DFT results

* gas-phase dissociation Ru(allyl)Cl(CO)3 → RuCl(CO)3 + allyl: PBE0-D3(BJ)//ωB97X-D3(BJ) (remark: not checked against measurements) bond dissociation energy at 0 K 2.49 eV
* cubic NiAl (Pm-3m), point defect S_i, alternative low-energy interstitial position, S with 4 Ni and 2 Al neighbours, 1.51 Å from the nearest Al site of the perfect lattice: DFT (r2SCAN) vibrational energy ħω of S in the fixed host (lowest of three modes) 38 meV, vibrational energy ħω of S in the fixed host (middle of three modes) 44 meV, vibrational energy ħω of S in the fixed host (highest of three modes) 59 meV
* gaseous OsCl4⁺, doublet, cation of: osmium tetrachloride: ωB97X-D3(BJ) zero-point energy 0.143 eV, lowest harmonic wavenumber 42 cm-1, highest harmonic wavenumber 484 cm-1
* first intermediate on the reaction profile for Ga-P bond breaking in water with HF as the etchant (GaP represented by the Ga(OH)2(H2O)-PH2 cluster), 4 further explicit waters, etchant at 1 mol/L, a path on which the metal first binds the new group; at this point: with the bond whole and no new group other than water on the metal: B3LYP-D4/C-PCM Ga-P distance (bond to the leaving group) 2.416 Å
* H-terminated Ge(110) except at the reaction site, reaction SiH3* + H* → SiH2* + H2(g) (elimination from an adsorbed fragment; the group's H leaves with the other site's H) at two bonded surface atoms (Ge-SiH3 and Ge-H), 1.36 nm² simulation cell: r2SCAN+rVV10 zero-point correction to the activation barrier -0.09 eV
* EI fragmentation SnCl4(PH3) + e⁻ → [PH3]⁺ + SnCl4 + 2e⁻ (gas phase): ωB97M-V//ωB97X-D3(BJ) (remark: not checked against measurements) thermochemical threshold energy at 0 K 9.90 eV
* the asymmetric 82° grain boundary (-5 5 -6)/(2 1 -1) in θ-CuAl2: r2SCAN + Landauer transport (remark: this method missed its lab check on pure metals' clean boundaries) specific resistance 0.694 fΩ m², mean electron reflection probability (incident from the (-5 5 -6) grain) 41.1 %, mean electron reflection probability (incident from the (2 1 -1) grain) 39.1 %, Landauer conductance per area 0.5786 ×10¹⁵ S/m²
* sapphire (Al2O3), point defect As_Al, neutral defects, 1 × 10²⁰ cm⁻³, directionally averaged: HSE06 (partly with r2SCAN force constants) + T-matrix and Boltzmann transport (remark: the same calculation in r2SCAN missed its lab check) lattice thermal conductivity at 300 K (free paths limited by boundaries to 20 nm) 10.5 W/(m K), lattice thermal conductivity at 300 K (free paths limited by boundaries to 100 nm) 16.1 W/(m K), lattice thermal conductivity at 300 K (free paths limited by boundaries to 1000 nm) 23.2 W/(m K)
* amorphous Si3N4 with 4.3 NH2 and 4.3 NH per nm², reaction N-H* + Mo(NtBu)2(NMe2)2 → N-Mo(NtBu)(NHtBu)(NMe2)2* (Mo(NtBu)2(NMe2)2 = bis(tert-butylimido)bis(dimethylamido)molybdenum), 2.33 nm² cell: ωB97M-V//r2SCAN+rVV10 (remark: r2SCAN+rVV10 missed its lab check on barriers; a lower path may exist; its edge-sharing tetrahedra may be unusually reactive; one patch of a glass that a learned potential made; the slab has a lower form) activation barrier (from the adsorbed state) 1.69 eV, transition-state energy (relative to the separated reactants) 0.48 eV
* reaction Ru(CH3NC(CH3)NCH2)(Me-amd)* → Ru(Me-amd)* + CH3NC(CH3)NCH2* on Ru(10-11), Me-amd: N,N'-dimethylacetamidinate: optB88-vdW//rev-vdW-DF2 (remark: the same calculation in rev-vdW-DF2 missed its lab check; the barrier may be too low, as DFT didn't follow the whole path) activation barrier from the adsorbed reactant 1.09 eV
* gaseous SnCl2(OH2)⁺, doublet, cation of: aquadichlorotin: ωB97X-D3(BJ) Sn-Cl distance (center to ligand) 2.275 Å, Sn-O distance 2.214 Å, Cl-Sn-Cl angle 118 degrees, Cl-Sn-O angle 94 degrees
* rhombohedral NaSnS2 (R-3m), cell and coordinates from the r²SCAN meta-GGA: hybrid DFT (HSE06) (remark: the lattice has imaginary phonons at 295 K in one or more functionals) ballistic conductance per area (across the (0001) plane) 0.249 ×10¹⁵ S/m², ballistic conductance per area (across the (10-10) plane) 0.410 ×10¹⁵ S/m², ballistic conductance per area (across the (11-20) plane) 0.414 ×10¹⁵ S/m², ballistic conductance per area (across the (10-11) plane) 0.404 ×10¹⁵ S/m²
* loss of one Cl atom from adsorbed AlHCl to the Cu(111) surface, leaving AlH* and Cl*: harmonic transition-state theory on r2SCAN+rVV10//rev-vdW-DF2 (remark: the same calculation in rev-vdW-DF2 missed its lab check on barriers) log10 of the forward rate constant in s⁻¹ (200 °C) 7.5, log10 of the forward rate constant in s⁻¹ (300 °C) 8.4, log10 of the forward rate constant in s⁻¹ (400 °C) 9.1, log10 of the backward rate constant in s⁻¹ (300 °C, per site at unit coverages) 11.5
* a-InGaZnO4 (cooling rate 3 K/ps), In atom (bonded to 6 O; 3.74 Å from the defect) at interstitial H (charge -1; as a hydroxyl; nearest metals Ga at 2.5 Å, Zn at 2.5 Å, In at 2.6 Å, In at 2.6 Å and Zn at 3.3 Å): DFT (r2SCAN) (remark: not checked against measurements; a learned potential made the glass; it may ionize in a larger cell; metals trap two of the electrons, and in HSE06 such forms are almost never as stable as charge +1; without the cell's charged background, about 0.2 eV higher per unit of positive charge; with the core hole its sign may differ) initial-state In 1s binding-energy shift (relative to its element's mean in the defect-free film) 0.03 eV, initial-state In 1s binding-energy shift (relative to the same atom without the defect) -0.07 eV
* diamond cubic Si (Fd-3m), interstitial Ag: DD-RSH-CAM distance from the Ag atom to its nearest neighbour, Si (charge +1) 2.49 Å
* gas-phase dissociative electron attachment e⁻ + BMeBr2 → BMeBr + Br⁻: CCSD(T)//ωB97X-D3(BJ) (remark: not checked against measurements) thermochemical threshold energy at 0 K 1.09 eV
* cubic SiC (F-43m), shear displacement of 1/2[1-10] across the (111) slip plane, shuffle-set slip, 2×10²⁰ valence-band holes per cubic centimeter: PBEsol on r2SCAN geometries (remark: not checked against measurements) unstable stacking fault energy (also relaxed sideways) 3326 mJ/m²
* the reaction HF* → F* + H* on Si/Ti-terminated Ti5Si3(0001): harmonic transition-state theory on r2SCAN+rVV10//rev-vdW-DF2 (remark: the same calculation in rev-vdW-DF2 missed its lab check on barriers; run without spin, with rev-vdW-DF2's change with spin added; the program warned about an electronic state) log10 of the forward rate constant in s⁻¹ (200 °C) 13.0, log10 of the forward rate constant in s⁻¹ (300 °C) 13.1, log10 of the forward rate constant in s⁻¹ (400 °C) 13.0, log10 of the backward rate constant in s⁻¹ (300 °C, per site at unit coverages) -17.7, log10 of the reaction probability per collision from the gas (300 °C) 0.0
* reaction Mo(CH2CHCH2)Cp(CO)* → MoCp(CO)* + CH2CHCH2* on Mo(111): optB88-vdW//rev-vdW-DF2 (remark: this method puts whole depositions too far uphill) reaction energy (each species adsorbed separately) -0.31 eV
* elementary step Al(N(CH3)2)3F* → Al(N(CH3)2)2F* + N(CH3)2* over the Al-terminated (100) surface of RuAl: harmonic transition-state theory on optB88-vdW//rev-vdW-DF2 (remark: the same calculation in rev-vdW-DF2 missed its lab check on barriers) log10 of the forward rate constant in s⁻¹ (200 °C) 7.6, log10 of the forward rate constant in s⁻¹ (300 °C) 8.5, log10 of the forward rate constant in s⁻¹ (400 °C) 9.2, log10 of the backward rate constant in s⁻¹ (300 °C, per site at unit coverages) 5.1
* atomic O adsorbed on Si-terminated tetragonal MoSi2(112) precovered with 7.3 O per nm², 1.24 nm² cell: rev-vdW-DF2 (remark: the surface itself rearranges; the layer rearranges into a lower form than its reference; the layer has a lower arrangement that the search missed; may include a further rebuilding of the surface) shortest bond from adsorbate O to surface Si 1.68 Å
* the gas-phase dissociative electron attachment e⁻ + ScMe2(OH) → ScMe(OH) + CH3⁻: r2SCAN-D4//ωB97X-D3(BJ) (remark: not checked against measurements) thermochemical threshold energy at 0 K 2.83 eV
* gas-phase dissociative ionization e⁻ + InHMe2 → InHMe + CH3⁺ + 2 e⁻: B2GP-PLYP-D3(BJ)//ωB97X-D3(BJ) (remark: not checked against measurements) thermochemical threshold energy at 0 K 12.44 eV
* gaseous Sn(SiH3), name: (silyl)tin: ωB97M-V//ωB97X-D3(BJ) (remark: not checked against measurements) vertical ionization energy 7.21 eV, adiabatic ionization energy 7.11 eV, vertical electron affinity 1.39 eV, adiabatic electron affinity 1.49 eV, anion vertical detachment energy 1.55 eV
* dissociative ionization of gas-phase TiF4(NH3) by electron impact to give TiF3(NH3)⁺ + F + 2e⁻: B2GP-PLYP-D3(BJ)//ωB97X-D3(BJ) (remark: not checked against measurements) thermochemical threshold energy at 0 K 12.60 eV
* gaseous IrCl3Br⁺, singlet, cation of: bromotrichloroiridium: r2SCAN-D4//ωB97X-D3(BJ) electronic energy of the triplet relative to the singlet 0.40 eV
* the reaction CH3CCHC(CH3)O* → CH3C(CH)O* + CH3C* on Al/Co-terminated CoAl(110): rev-vdW-DF2 C-C distance in the transition state (breaking bond) 1.86 Å, magnitude of the transition state's imaginary frequency (rigid slab) 341 cm-1, net Bader charge on the adsorbate in the transition state -1.50 e, zero-point correction to the forward barrier -0.03 eV
* aqueous-phase reaction of F⁻ with Ge(SiH3)F2-H (SiGe cluster model) that breaks the Ge-H bond, 3 additional explicit water molecules, 1 M etchant, associative mechanism: ωB97M-V/SMD//B3LYP-D4 (remark: this method missed its lab check; no saddle was found, so a constrained structure stands in for it) electronic energy of the first transition state relative to the separated reactants (Ge-F forms) -29.7 kJ/mol
* H(ads) on Rh(211) with an existing NH coverage of 9.4 nm⁻², periodic surface cell of 1.07 square nanometres: r2SCAN+rVV10//rev-vdW-DF2 (remark: the same calculation in rev-vdW-DF2 missed its lab check on clean surfaces; the slab's lower magnetic state isn't used) formation energy (against H2(g)) -0.50 eV, change in adsorption energy from the clean surface (positive if weaker) 0.17 eV
* adsorbed HI on the Si-terminated (011) surface of MnP-type RhSi (axis convention b < a < c): rev-vdW-DF2 (remark: this method missed its lab check; some starts fell apart, so it may be short-lived) adsorption energy (negative if bound) -0.47 eV
* zinc blende GaN doped with 25% Sc on the cation sites, zero pressure, one Ga36Sc12N48 SQS: r2SCAN+rVV10 (remark: the same calculation in HSE06 missed its lab check) calculated band gap (counting any defect levels) 2.8 eV
* monoclinic HfO2 (P21/c), Au on Hf's site, net spin 1 μB at charge 0 and 0 μB at charge -1: DD-r2SCAN (remark: one charge is never the lowest (negative U); the host also self-traps holes; such values missed their lab check) vertical emission energy if radiative (hole capture at charge -1) 0.32 eV, vertical photoionization energy (hole release from charge 0) 3.12 eV